compound; symmetry; functional; result
Na2PbMnBr6; R3; r²SCAN+U+rVV10; "principal EFG component Vzz at the Pb site 1.70 ×10²¹ V/m²; EFG asymmetry (Pb) 0.03; principal EFG component Vzz at the Mn site 0.072 ×10²¹ V/m²; EFG asymmetry (Mn) 0.01; Mn NQCC (absolute value) 0.574 MHz; frequency of the uppermost Mn NQR line 0.172 MHz"
LaYMg2Au4; R-3m; r2SCAN meta-GGA; "principal EFG component Vzz at the Mg site 1.90 ×10²¹ V/m²; EFG asymmetry (Mg) 0.00; Mg NQCC (absolute value) 9.13 MHz; frequency of the uppermost Mg NQR line 2.74 MHz"
Be2SeS; P-4m2; r2SCAN meta-GGA; "principal EFG component Vzz at the S site -1.26 ×10²¹ V/m²; EFG asymmetry (S) 0.00; S NQCC (absolute value) 2.12 MHz; frequency of the uppermost S NQR line 1.06 MHz"
La3Au3Bi4; I-43d; r²SCAN+rVV10; "principal EFG component Vzz at the La site 4.36 ×10²¹ V/m²; EFG asymmetry (La) 0.00; La NQCC (absolute value) 21.7 MHz; frequency of the uppermost La NQR line 4.66 MHz; principal EFG component Vzz at the Bi site -49.2 ×10²¹ V/m²; EFG asymmetry (Bi) 0.00"
YAuIn2; P4/mmm; r2SCAN meta-GGA; "principal EFG component Vzz at the Y site 1.83 ×10²¹ V/m²; EFG asymmetry (Y) 0.00; principal EFG component Vzz at the In site 11.9 ×10²¹ V/m²; EFG asymmetry (In) 0.58; In NQCC (absolute value) 223 MHz; frequency of the uppermost In NQR line 36.1 MHz"
SrPdBN; P4/nmm; r2SCAN meta-GGA; "principal EFG component Vzz at the Sr site -0.51 ×10²¹ V/m²; EFG asymmetry (Sr) 0.00; Sr NQCC (absolute value) 3.78 MHz; frequency of the uppermost Sr NQR line 0.630 MHz; principal EFG component Vzz at the B site -2.79 ×10²¹ V/m²; EFG asymmetry (B) 0.00"
BiSb3; Pmm2; r²SCAN+rVV10; "principal EFG component Vzz at the Bi site 5.21 ×10²¹ V/m²; EFG asymmetry (Bi) 0.72; Bi NQCC (absolute value) 53.1 MHz; frequency of the uppermost Bi NQR line 8.47 MHz"
Na6WO6; R-3; r2SCAN meta-GGA; "principal EFG component Vzz at the Na site -1.84 ×10²¹ V/m²; EFG asymmetry (Na) 0.76; Na NQCC (absolute value) 4.64 MHz; frequency of the uppermost Na NQR line 2.53 MHz; principal EFG component Vzz at the W site -0.75 ×10²¹ V/m²; EFG asymmetry (W) 0.00"
Ba2NiRuO6; R-3m; r²SCAN+U; "principal EFG component Vzz at the Ni site -0.68 ×10²¹ V/m²; EFG asymmetry (Ni) 0.00; Ni NQCC (absolute value) 2.68 MHz; frequency of the uppermost Ni NQR line 1.34 MHz"
Ba2LaZn2TaO8; P4/mmm; r2SCAN meta-GGA; "principal EFG component Vzz at the Ta site -28.6 ×10²¹ V/m²; EFG asymmetry (Ta) 0.00; Ta NQCC (absolute value) 2192 MHz; frequency of the uppermost Ta NQR line 470 MHz"
Co7NiSi16; Fm-3m; r2SCAN meta-GGA; principal EFG component Vzz at the Ni site 0.00 ×10²¹ V/m²
KCuThS3; Cmcm; r2SCAN meta-GGA; "principal EFG component Vzz at the K site 0.43 ×10²¹ V/m²; EFG asymmetry (K) 0.96; K NQCC (absolute value) 0.627 MHz; frequency of the uppermost K NQR line 0.359 MHz; principal EFG component Vzz at the Cu site -1.00 ×10²¹ V/m²; EFG asymmetry (Cu) 0.26"
Y4GeCSb; Cmcm; r2SCAN meta-GGA; "principal EFG component Vzz at the Sb site -10.1 ×10²¹ V/m²; EFG asymmetry (Sb) 0.12; Sb NQCC (absolute value) 133 MHz; frequency of the uppermost Sb NQR line 39.6 MHz"
BaSeO3; Pnma; r2SCAN meta-GGA; "principal EFG component Vzz at the Ba site -6.57 ×10²¹ V/m²; EFG asymmetry (Ba) 0.08; Ba NQCC (absolute value) 37.5 MHz; frequency of the uppermost Ba NQR line 18.8 MHz; principal EFG component Vzz at the Se site -34.5 ×10²¹ V/m²; EFG asymmetry (Se) 0.03"
HfZrNb4; F-43m; r2SCAN meta-GGA; "principal EFG component Vzz at the Hf site 0.00 ×10²¹ V/m²; principal EFG component Vzz at the Zr site 0.00 ×10²¹ V/m²; principal EFG component Vzz at the Nb site 6.65 ×10²¹ V/m²; EFG asymmetry (Nb) 0.00; Nb NQCC (absolute value) 51.5 MHz; frequency of the uppermost Nb NQR line 8.58 MHz"
Tl3YSb2S6; C2/m; r²SCAN+rVV10; "principal EFG component Vzz at the Y site 2.55 ×10²¹ V/m²; EFG asymmetry (Y) 0.11; principal EFG component Vzz at the Sb site -0.74 ×10²¹ V/m²; EFG asymmetry (Sb) 0.17; Sb NQCC (absolute value) 9.67 MHz; frequency of the uppermost Sb NQR line 2.88 MHz"